Calculated properties

HSE06 on r2SCAN geometries run on underdense amorphous InGaZnO4 of density 5.24 g/cm³, O atom (bonded to 2 In, 1 Ga and 1 Zn; 2.76 Å from the defect) at interstitial H (charge +1; as a hydroxyl; nearest metals In at 2.4 Å, In at 2.6 Å, Ga at 2.9 Å, Ga at 3.0 Å and Zn at 3.2 Å) (remark: such values missed their lab check; a learned potential made the glass) finished: ¹⁷O quadrupolar coupling constant C_Q = -4.16 MHz